With SevenNet-l3i5 (machine-learned potential), we obtain for trigonal MoPtSe₂Te₂ (space group P3m1, No. 156) (remark: doubtful: it includes the strain energy of another functional's geometry) a heat of formation of -0.28 eV/atom. Calculations on monoclinic Zn₂Mg₂SeTe₃ (space group Pm, No. 6) with MACE-MPA-0 (machine-learned potential) yield a V/N of 30.6 Å3/atom. Calculations on rhombohedral W₂CdZnO₆ (space group R32, No. 155) (-4.5% biaxial strain in the (0001) plane) with PBEsol yield an a-axis length of 5.285 Å, a unit-cell edge length c of 13.93 Å, a density of 9.481 g/cm^3, an average nearest-neighbour interatomic distance of 1.991 Å, a min. Zn–1NN distance of 1.978 Å and a distance from zinc to the furthest atom in its first coordination sphere of 1.978 Å. Calculations on KSnO3 (space group P4mm) with MS2 (remark: doubtful: the average over energy may be far from the value at the Fermi level itself, and can even change the other way) yield a D(E) averaged from about 0.2 eV below to about 0.2 eV above E_F of 0.890 states/eV per atom. Calculations on orthorhombic Al₂PbS₄ (space group Cccm, No. 66) (+2% biaxial strain in the (001) plane) with PET-OMat-S (machine-learned potential) yield a strain-induced change in total energy of 4.961 meV atom⁻¹ and a half-trace of the in-plane stress tensor (compression negative) of 1.607 GPa. With HSE06@PBE, we obtain for CdLa2P2Te (space group P-6m2) a calculated smallest direct gap of 2.306 eV. Calculations on wurtzite GaAs (-2.25% uniaxial strain along [11-20]) with GFN1-xTB (tight binding) yield a strain-induced change in total energy of 3.290 meV atom⁻¹ and a uniaxial stress (tension positive) of -2.001 GPa. With PBEsol, we obtain for monoclinic Cd₆S₃Se₂Te (space group Cm, No. 8) (+1.6% uniaxial strain along [010]) a calculated smallest direct gap of 0.433 eV. With LDA, we obtain for Sc2Sb2Te3 (space group R-3m) a D(E) averaged from about 0.2 eV below to about 0.2 eV above E_F of 1.003 states/eV per atom. With PET-OMat-S (machine-learned potential), we obtain for RuCoNi2Si8 (space group P4mm) a V/N of 13.6 Å3/atom. With MACE-MPA-0 (machine-learned potential), we obtain for a sheet of GeS (-1% biaxial strain in its plane) a frequency of the lowest Γ-point optical mode (negative values denote imaginary frequencies) of 83.08 1/cm. With r2SCAN, we obtain for orthorhombic Mo₂WSi₆ (space group C222, No. 21) (-2.4% uniaxial strain along [001], other dimensions held) an average nearest-neighbour interatomic distance of 2.510 Å, a min. Si–1NN distance of 2.499 Å and a distance from silicon to the furthest atom in its first coordination sphere of 2.681 Å.